Simulation summary

We ran DFT (PBEsol) on Mg4/Al(111) (minimum-energy configuration found, non-reacted with the surface) (remark: the same calculation in r2SCAN+rVV10 missed its lab check) and found that its Eb/n relative to isolated adatoms (positive = attractive) is 0.28 eV, its formation energy per atom relative to the bulk metal is 0.23 eV, its mean adsorption energy per atom relative to free atoms (positive = exothermic) is 1.48 eV and its fragmentation energy, N → 2 + 2 atoms, both fragments adsorbed is 0.59 eV.
When Ta on Hf's site next to Y on Hf's site in monoclinic HfO2 (space group P21/c) (charge 0, atom: Ta with 7 O at 1.91 to 2.21 Å, part of the defect) is calculated with PBEsol ΔSCF on r²SCAN geometries (remark: such values missed their lab check, which had only other elements; the frozen core may make Ta's shifts 10 to 20% too large), the Ta 4f BE shift referenced to the tantalum-on-hafnium defect with charge +1 is -0.28 eV.
When the reaction Al-O + NH3 → Al-NH2 + H-O of one molecule with one Al-O bond in amorphous LaAlO3 (at one 1.79 Å bond picked as typical, with the attacked Al bonded to 4 O, and the leaving O to 2 Al and 1 La at angles of 93° and 126° to the bond) is calculated with PBE0-D3(BJ) on r²SCAN+rVV10 geometries (remark: a learned potential made the glass), the calculated gamma-point energy gap of the simulation cell before exposure to the molecule is 6.00 eV and the calculated Γ-point electronic gap of the cell in the initial state (molecule in place, not yet reacted) is 6.08 eV.
We ran LC-ωPBE-D3(BJ)/SMD//B3LYP-D4 on the aqueous oxidation of the In-As bond of In(OH)2(H2O)-AsH2 (a cluster model of InAs) by H2O2 (6 further explicit waters, etchant at 1 mol/L, an alternative to the lowest path found, multistep oxidation) (remark: this method missed its lab check; the metal has fewer neighbors than in many solids, so may react far more easily than its film; the metal may hold too few waters; ωB97M-V's barriers on metals are below measured ones) and found that its free energy of activation ΔG_act (25 °C, max. rise from reactants or any prior minimum) is 141.5 kJ/mol.
When a Na atom occupying an In lattice site in InP (total spin moment of 1 μB in the -1 charge state and 0 μB in the -2 charge state) is calculated with HISS (remark: from an extrapolated curve; such values missed their lab check), the Franck–Condon shift dFC in charge state -1, from the geometry of charge state -2 is 0.35 eV and the Huang–Rhys S of the final charge state -1 after a vertical transition at the geometry of charge state -2 is 23.
We ran r²SCAN on r²SCAN+rVV10 geometries on an O atom (in C4H12O4Ti; bonded to C and Ti; O-C 1.40 Å, O-Ti 1.81 Å; one of 2 alike) of reacted Ti(OMe)4 (turned into C4H12ClO4Ti (with Cl from the slab, on Si)) on Si(100)-(2×1) with two Cl atoms per dimer, one at each end (surface coverage 0.85 nm⁻²) (remark: other products may be lower) and found that its ground-state Bader charge of O is -1.13 e, its Bader charge of O with the core hole (hole charge included) is -0.69 e, its screening electrons gained by the adsorbate with the core hole (Bader count, which overstates charge transfer) is 0.20 and its range of initial-state O 1s core-level shifts among like atoms (max − min) is 0.23 eV.
We ran r²SCAN on HSE06 geometries on Si on C's site next to Ti on Si's site in 4H-SiC (space group P63mc) (4H polytype, charge +3, spin 1/2, on the quasi-cubic site of C and the quasi-cubic site of Si, about Cs symmetry, nucleus: Si with 3 C at 1.87 to 1.91 Å, 2.65 Å from the atom with the most spin, mean of 2 alike) (remark: the ground state is unsure; the isotropic part lacks core polarization) and found that its ²⁹Si Fermi contact term is -51.7 MHz and its ²⁹Si dipolar hyperfine coupling T (A∥ = a_iso + 2T) is -13.7 MHz.
We ran HISS on a Re atom occupying a Ti lattice site in antiferrodistortive SrTiO3 (total spin moment of 0 μB in the +3 charge state and 1 μB in the +2 charge state) (remark: depends on the cell's size; may include a distortion of the host itself; such values missed their lab check) and found that its vertical emission energy for recombination of a conduction band electron with the defect in charge state +3 is 0.74 eV, its vertical photoionisation energy for electron release from charge state +2 is 2.85 eV, its vertical photoluminescence energy for hole capture at charge +2 is 1.21 eV and its E_opt (vertical), hole photoionization to the valence band from charge +3 is 3.31 eV.
When Cr-doped Σ3 (112)[1-10] symmetric tilt grain boundary of fcc Rh (Rh substitutional site, 1.4 Å off the boundary plane, 1 solute/0.71 nm²) is calculated with DFT (r2SCAN) (remark: this method missed its lab check), the segregation energy relative to a substitutional site in bulk Rh (negative = favorable segregation) is 0.03 eV.
When an O atom (neighbours Zn at 2.16 Å (which has 4 O), In at 2.26 Å (6 O), In at 2.32 Å (6 O), In at 2.32 Å (6 O)) in indium zinc oxide (amorphous, 2 In per 1 Zn) (defect-free quenched configuration #6, spectral broadening 1 eV, measured ZnO peak used as the energy calibration standard) is calculated with r²SCAN with half a core hole (remark: not checked against measurements; a learned potential made the glass), the σ_peak (O K-edge absorption, 1st of 3 peaks) is 1.11 Mb, the maximum cross-section σ_max of O K-edge absorption peak 2 of 3 is 0.94 Mb and the O K-edge NEXAFS cross section at the 3rd of 3 maxima is 0.40 Mb.
We ran PBEsol ΔSCF on r²SCAN+rVV10 geometries on a surface Si atom (bonded to 4 O, and to Mo of the adsorbate; 1.4 Å below the adsorbate-free surface's top heavy atom) beside intact adsorbed Mo(C6H6)2 on dried amorphous SiO2 surface with strained, exposed Si and a free OH density of 1.4 nm⁻² (surface coverage 0.69 nm⁻²) (remark: its lab check passed, but had no case like this; one small patch, and a learned potential made the glass; the surface is metastable, as it has a lower form) and found that its Si 2p3/2 binding energy (referenced to the vacuum level of the adsorbate-free surface, calibrated to one measured line) is 108.02 eV and its Si 2p3/2 binding energy shift relative to the substrate peak is -0.55 eV.
We ran DFT (r2SCAN) on V_O+F near the SiO2/4H-SiC polar-face interfaces (5.0 Å deep in amorphous SiO2 measured from interface 1, SiO2 on the (0001) Si face of 4H-SiC) (remark: one site in one model; not checked against measurements) and found that its binding energy with respect to atomic F (positive = exothermic binding), q = +1 → +1 is 7.57 eV, its binding energy with respect to atomic F (positive = exothermic binding), q = 0 → 0 is 4.76 eV, its E_bind relative to an isolated F atom (Fermi energy at the 4H-SiC VBM, positive for exothermic binding) is 6.63 eV, its F binding energy Eb (free-atom reference, positive if bound, EF at 4H-SiC midgap) is 5.33 eV and its binding energy relative to an isolated F atom with the Fermi level at the conduction band minimum of 4H-SiC (positive = bound) is 4.76 eV.
When tetragonal BaTiO3 with Mg replacing Ti at the 180° domain wall on (100) (coherently strained on SrTiO3, defect in the -2 charge state at (0.5, 0.5, 0.5) of the non-polar reference cell, areal defect density on the wall 1/65 Å⁻², flat-wall migration) is calculated with PBEsol on r²SCAN+rVV10 geometries (remark: not checked against measurements; the defect partly reverses its neighbours; uncorrected for its images' field, which can attract the wall), the ΔE‡ of the domain-wall step through the defect, easier direction is 0.129 eV, the Eb (wall step through the defect, harder direction) is 0.129 eV, the overall activation energy for the domain wall to cross the defect, easier direction is 0.369 eV and the overall energy barrier for the domain wall to pass the defect, harder direction is 0.369 eV.
When the reaction O-H* + InMe3 → O-InMe2* + CH4 (first ligand exchange) on GaN(0001), with OH on three in four of the top Ga atoms and H2O on the rest (1.05 nm² cell) is calculated with r²SCAN+rVV10 (remark: this method missed its lab check on barriers; other bonds change too; the polar slab has an unscreened field), the Ea (relative to the adsorbed state) is 0.27 eV, the ETS − E(separated reactants) is -0.71 eV, the backward barrier from the adsorbed products is 1.67 eV and the energetic span of the reaction path, desorption included (largest rise from any state to a later one) is 0.27 eV.
We ran r²SCAN on HSE06 geometries on a defect pair of a Mg atom occupying an Al lattice site and a Cu interstitial in α-Al2O3 (space group No. 167) (charge +1, spin 1/2, about C1 symmetry, nucleus: Mg with 6 O at 1.91 to 2.08 Å and 1 Cu at 2.20 Å, part of the defect, 2.2 Å from the atom with the most spin) and found that its ²⁵Mg quadrupolar coupling constant CQ is 0.45 MHz and its atomic spin population (Voronoi partitioning) is -0.003 electrons.
We ran DFT (r2SCAN) on a (10-10)-oriented TiB2 surface (space group No. 191) (AlB2 prototype, asymmetric 15.7 Å slab optimized with 1×1 periodicity, cut across a 0.87 Å interplanar gap, one side ending in B and the other in Ti) (remark: r2SCAN probably overstates the clean faces' magnetism) and found that its work function (on the side cut with B outermost) is 4.7 eV and its work function (on the side cut with Ti outermost) is 3.8 eV.
We ran transition-state theory on RPBE with PBEsol's prefactor on a single Cu adatom at a B step (with a triangular microfacet) of Pd(111) (remark: the same calculation in r2SCAN+rVV10 missed its lab check on barriers; the slab's magnetism may be an artefact; the prefactor is assumed, and may be tenfold off) and found that its single-path rate of adatom descent at the step via atomic exchange at 25 °C is 1.7e+07 s⁻¹, its single-path rate of adatom descent at the step via atomic exchange at 100 °C is 1.8e+08 s⁻¹, its single-path rate of adatom descent at the step via atomic exchange at 250 °C is 2.7e+09 s⁻¹ and its single-path rate of adatom descent at the step via atomic exchange at 400 °C is 1.2e+10 s⁻¹.
We ran DD-PBE0 on HSE06 geometries on a Be atom occupying an In lattice site in bixbyite In2O3 (charge 0, spin 1/2, on the In site with 6 O at a mean 2.19 Å, about C1 symmetry, nucleus: Be with 3 O at 1.60 to 1.66 Å, part of the defect, 2.99 Å from the atom with the most spin) (remark: a lower, rearranged state exists) and found that its isotropic hyperfine coupling constant for ⁹Be is 0.46 MHz, its ⁹Be anisotropic hyperfine parameter b (A∥ = a + 2b) is -0.36 MHz, its ⁹Be quadrupole coupling constant is 1.98 MHz and its atomic spin population (Voronoi partitioning) is -0.003 electrons.
When CH3OH* → CH2OH* + H* on Ir(100) is calculated with optB88-vdW//rev-vdW-DF2 (remark: not checked against measurements), the reaction energy for separately adsorbed reactants and products is -0.41 eV.
When the aqueous cleavage of the Ge-O bond of Ge(GeH3)(OH)2-OGeH3 (a cluster model of germanium's native oxide) by H2O2 (keeping its O-O bond) (3 additional explicit waters, etchant concentration 1 mol/L, associative mechanism, alternative to the lowest-energy path located) is calculated with ωB97M-V/C-PCM//B3LYP-D4 (remark: this method missed its lab check), the free energy of activation ΔG_act (25 °C, max. rise from reactants or any prior minimum) is 88.8 kJ/mol.
We ran HSE06 on r²SCAN geometries on a Ga atom (bonded to 4 O; 3.78 Å from the defect) at an O vacancy with one H 2.8 Å away (charge -1; as H on metal; the missing O was bonded to 2 Ga and 1 Zn; the metals nearest to the vacant site are Ga at 1.5 Å, Zn at 1.9 Å, Ga at 2.1 Å, Zn at 3.3 Å and Ga at 3.4 Å) in gallium zinc oxide (amorphous, 1 Ga per 1 Zn) (remark: such values missed their lab check; a learned potential made the glass; metals trap two of the electrons) and found that its ⁷¹Ga QCC (C_Q) is 13.3 MHz.
We ran transition-state theory on r²SCAN+rVV10 with PBEsol's prefactor on a single Sn adatom at a B step (with a triangular microfacet) of Ti(0001) (remark: this method missed its lab check on barriers; the adatom is metastable, as it's lower once it enters or rearranges the surface) and found that its per-path rate constant for interlayer hopping down the step at 25 °C is 0.00067 s⁻¹, its per-path rate constant for interlayer hopping down the step at 100 °C is 0.75 s⁻¹, its per-path rate constant for interlayer hopping down the step at 250 °C is 2200 s⁻¹ and its per-path rate constant for interlayer hopping down the step at 400 °C is 190000 s⁻¹.
We ran r²SCAN ΔSCF on HSE06 geometries on an O atom (bonded to 1 B at 1.37 Å and 1 Si at 1.66 Å with an angle of 144°; bonded to the added B; 5.4 Å into the amorphous Si4O5N2 from the interface) at a Si dangling bond (backed by two N and one O) with B in place of the Si (charge 0; 4.0 Å into the amorphous Si4O5N2 from the interface) in a stack of Si(001) with an overlayer of Si4O5N2 (remark: atoms' shifts narrowly missed their lab check; one small model of the interface) and found that its O 1s XPS peak shift toward higher binding energy from the average position inside the amorphous Si4O5N2 before the defect is introduced is 0.34 eV.
We ran HSE06 on r²SCAN geometries on an O atom (bonded to 1 In, 1 Ga and 2 Zn; 3.26 Å from the defect) at interstitial H (charge -1; as a hydroxyl; nearest metals Zn at 2.6 Å, Zn at 2.6 Å, Zn at 2.6 Å, Ga at 2.6 Å and Zn at 2.8 Å) in amorphous oxide with a metal composition of In:Ga:Zn = 1:3:6 (remark: such values missed their lab check; a learned potential made the glass; it may ionize in a larger cell; metals trap two of the electrons, and in HSE06 such forms are almost never as stable as charge +1; includes a lasting rearrangement of the glass) and found that its ¹⁷O C_Q is 3.01 MHz.
When the gas-phase protolysis WHCp2F + HF → WCp2F2 + H2 is calculated with ωB97X-D3(BJ), the distance between the W and H atoms of the reacting bond in the first reactant is 1.69 Å, the W-H Mayer BO (reacting bond, reactant 1) is 0.87, the Hirshfeld partial charge on the W atom of the first reactant is 0.32 e, the H–F interatomic distance for the bond undergoing reaction in the second reactant is 0.93 Å and the Mayer bond order of the reacting H-F bond in the second reactant is 0.97.
When bulk AlN (P63mc) in which tellurium occupies 6.25% of the nitrogen positions (impurity density 3.0×10²¹ cm⁻³) (periodic dopants in charge state q = 0, undoped lattice parameters from r2SCAN, w/o SOC) is calculated with DFT (r2SCAN) (remark: not checked against measurements; the structure may be peculiar to so small a cell), the magnetic moment per dopant atom is 1 μ_B, the local spin moment m_Te is 0.00 μ_B and the spin moment on the atoms adjacent to Te is 0.23 μ_B.
We ran RPBE//rev-vdW-DF2 on the reaction SiH3N(CH3)2* → N(CH3)2* + SiH3* on Co/Si-terminated CoSi(100) precovered with 1.9 (EtCp) per nm² (1.56 nm² cell) (remark: only an estimate, as no saddle converged) and found that its ETS relative to the gas-phase reactant is 0.56 eV.
When the gas-phase addition Mo((CH3)3CN)2Cl2 + HI → Mo((CH3)3CNH)((CH3)3CN)Cl2I is calculated with ωB97X-D3(BJ), the hydrogen–iodine distance across the broken bond in the product is 3.76 Å, the H–I Mayer bond order in the product (broken bond) is 0.00, the interatomic distance R(Mo-I) of the newly created bond in the product is 2.73 Å, the Mayer bond order of the product's new molybdenum–iodine bond is 1.10, the interatomic distance R(H-N) of the newly created bond in the product is 1.01 Å and the Mayer bond order of the product's new hydrogen–nitrogen bond is 0.94.
We ran DFT (r2SCAN) on an In atom (bonded to 6 O at 2.06 to 2.46 Å) in indium gallium oxide (amorphous, 2 In per 1 Ga) (pristine structure from quench run 7) (remark: such values missed their lab check, which had only other elements; a learned potential made the glass; the sign means little, as η is near 1) and found that its ¹¹⁵In NQCC (C_Q) is -211 MHz and its EFG asymmetry parameter η is 0.91.
We ran transition-state theory on r²SCAN+rVV10 on one NH3 molecule in amorphous hydrogenated silicon-rich nitride (SiN:H) with 13 atomic percent hydrogen (simulation cell Si52N56H16) (remark: not checked against measurements; the glass is a bond-switching model; may hold only below about 10^5 Pa; for the intact gas, which may also react with the glass; uncertain by an order of magnitude or more; a real film may be far more permeable; in some cells the gas only turns or shifts at the saddle, or a lower path may be missing, or the gas reacts beyond the saddle, or one of the path's saddles is unconfirmed, so the barrier may be too low) and found that its log10 of the permeation coefficient in mol/(m·s·Pa) (low-pressure limit, 25 °C, median of 5 cells) is -72.6.
When the reaction Al(CH3CH(CH2)CH3)2(Me-amd)* → Al(CH3CH(CH2)CH3)2* + Me-amd* on Al/Cu-terminated η2-CuAl(001) (axes b < c < a) (Me-amd: N,N'-dimethylacetamidinate) is calculated with r²SCAN+rVV10//rev-vdW-DF2 (remark: the same calculation in rev-vdW-DF2 missed its lab check; no saddle, as the path falls straight to the products; the top lies below the separated reactants or products), the maximum energy along the proposed reaction path, relative to the adsorbed reactant is -0.08 eV and the energy of the highest point on the proposed path relative to the gas-phase reactant is -2.17 eV.
We ran HISS on a defect pair of a B atom occupying a Si lattice site and a Si antisite on the N site in beta-Si3N4 (N site, CN = 3 (Si), d_avg = 1.73 Å, M = 0 μB (q = +2), 1 μB (q = +1)) (remark: such values missed their lab check) and found that its emission linewidth at 0 K for electron capture by the +2 charge state is 0.64 eV.